{"formula": "Mg4TeSe2S", "sg": "P-4m2", "case": "N replacing Se (NSe)", "xc": "the study of a defect (r2SCAN+rVV10, against HSE06's band edges, with one trapped carrier's self-interaction removed)", "defect formation energy at mid-gap under the most favorable growth conditions [eV]": 1.11}
{"formula": "ordered Hf0.2Zr0.8N", "sg": "R-3m", "xc": "DFT-r2SCAN", "shear modulus [GPa]": 167, "Young's modulus [GPa]": 412}
{"formula": "SrAl2Te4", "sg": "I422", "xc": "HSE06+D3", "computed E_g [eV]": 2.07}
{"formula": "Bi24RhAs7S48", "sg": "P1", "xc": "r2SCAN+rVV10", "ΔE_f [eV/atom]": -0.34}
{"formula": "Hf5Zr2N2", "sg": "C2/m", "case": "O interstitial defect (O_{i})", "xc": "DFT-r2SCAN", "binding energy (BE) of one additional O atom [eV]": 5.59, "relaxation volume Ω_rel of an interstitial oxygen atom [Å³]": 0.5, "change in total magnetization of the cell upon insertion of one O atom [Bohr magnetons]": 0.00}
{"formula": "LiEuCu2As2", "sg": "P-3m1", "xc": "DFT-r2SCAN", "ΔE_f [eV/atom]": -0.75}
{"formula": "Hg8Cd23OsTe32", "sg": "P222", "xc": "r2SCAN+rVV10", "ΔE_f [eV/atom]": -0.36}
{"formula": "CeNi2Si3", "sg": "I4/mmm", "xc": "DFT-PBEsol", "volume per atom [Å³ per atom]": 15.1}
{"formula": "double perovskite Ca2FeSbO6(10-1) surface", "xc": "r2SCAN+U", "IP [eV]": 5.97}
{"formula": "ZnBeSe2", "sg": "I-42d", "xc": "DFT-r2SCAN", "volume per atom [Å³ per atom]": 19.8}
{"formula": "Hf4ON", "sg": "P21/c", "case": "(21-1) surface", "xc": "r2SCAN+rVV10", "E_vac − E_F [eV]": 3.33}
{"formula": "TlSe-type InGaTe2", "sg": "I4/mcm", "xc": "r2SCAN+rVV10", "volume per atom [Å³ per atom]": 29.8}
{"formula": "hexagonal InGaO3", "sg": "P63/mmc", "case": "neutral O vacancy", "xc": "DFT-r2SCAN", "net moment change per monovacancy (ΔM_vac) [Bohr magnetons]": 0.00}
{"formula": "Ti4As3", "sg": "I-43d", "xc": "DFT-PBEsol", "shear modulus [GPa]": 82, "Young's modulus [GPa]": 207}
{"formula": "NaAgAl2Se4", "sg": "I-4", "xc": "DFT-r2SCAN", "ε_elec from r2SCAN": 5.12}
{"formula": "ZrFe3", "sg": "P63/mmc", "xc": "DFT-r2SCAN", "ΔE_f [eV/atom]": -0.14}
{"formula": "Sr23ScHf4O32(001) surface", "sg": "Cmmm", "xc": "DFT-r2SCAN", "γ_surf [J/m^2]": 0.52}
{"formula": "Mg4Hg11NiS16(010) surface", "sg": "Fmm2", "xc": "r2SCAN+rVV10", "γ_surf [J/m^2]": 0.47}
{"formula": "Nd2MgTiO6", "sg": "P2_1/c", "xc": "the study of doping limits (r2SCAN, against HSE06's band edges)", "n-type Fermi-level limit below E_C [eV]": 0.19, "p-type Fermi-level pinning energy above the valence-band maximum [eV]": 1.69}
{"formula": "Ag2CoO5", "sg": "C2/c", "case": "(10-1) surface", "xc": "DFT-r2SCAN", "γ_surf [J/m^2]": 0.30}
{"formula": "Y2Sc2Ge2O", "sg": "I4/mmm", "xc": "DFT-r2SCAN", "volume per atom [Å³ per atom]": 19.8}
{"formula": "Ni4GeSi3", "sg": "P21/m", "case": "interstitial P", "xc": "DFT-r2SCAN", "remark": "with the framework broken", "binding energy (BE) of one additional P atom [eV]": -2.26}
{"formula": "Cu4TiTe4", "sg": "R3m", "xc": "DFT-HSE06", "computed direct band gap [eV]": 0.49, "computed band-gap energy (incl. SOC) [eV]": 0.19}
{"formula": "CaNiAl4(010) surface", "sg": "Cmcm", "case": "no spin", "xc": "DFT-r2SCAN", "γ_surf [J/m^2]": 1.22}
{"formula": "ordered TiGa1.5Al0.5", "sg": "I-4m2", "xc": "DFT-r2SCAN", "ΔE_f [eV/atom]": -0.48}
{"formula": "Cu3TiSe4", "sg": "P-43m", "xc": "DFT-r2SCAN", "ΔE_f [eV/atom]": -0.65}
{"formula": "Zn16Al16O15N16S", "sg": "Cm", "xc": "r2SCANh", "density ρ [g/cm3]": 4.59, "E_hull (compound itself excluded from the hull) [meV per atom]": 37}
{"formula": "rhombohedral Th2Fe7", "sg": "R-3m", "experiment": "Th2Fe7 (Ce2Ni7 type, P63/mmc): saturation moment per atom 1.07 μB (0 K)", "xc": "DFT-r2SCAN", "net magnetic moment μ [μ_B/atom]": 1.73}
{"formula": "La7InNb24O72", "sg": "P1", "xc": "DFT-HSE06", "computed E_g [eV]": 3.48}
{"formula": "Mg5Al2", "sg": "Ibam", "xc": "DFT-r2SCAN", "net magnetic moment μ [μ_B/atom]": 0.00}
{"formula": "CaNiPd3O8", "sg": "R-3m", "xc": "r2SCAN+U", "volume per atom [Å³ per atom]": 13.4}
{"formula": "Cs2CaV2O7", "sg": "P21/c", "xc": "r2SCAN+U", "net magnetic moment μ [μ_B/atom]": 0.00}